DFT results

At the r2SCAN level, 90° Shockley partials in zinc selenide ZnSe (F4̄3m) (Burgers vector 1/6⟨112⟩, line along ⟨110⟩, glide plane (111), core structure: glide set, unreconstructed, dipole array with cores 19 Å apart) (remark: not checked against measurements) shows a smallest Zn-Se bond distance at the Se core of the dislocation of 2.36 angstrom and a d_max(Zn–Se) at the Se core of 2.60 angstrom.